DFT results

When the band of the bend of SiH bonded to three Si (2 modes per cell) at the reacting site before the step Si-H* + Si(nPr)(OMe)3 → Si-Si(nPr)(OMe)2* + MeOH on Si(100)-(2×1), with one H on each dimer atom (1.2 nm² cell) is calculated with r2SCAN+rVV10, the lowest harmonic frequency in the band is 613 cm-1 and the ω_harm (highest mode of the band) is 621 cm-1.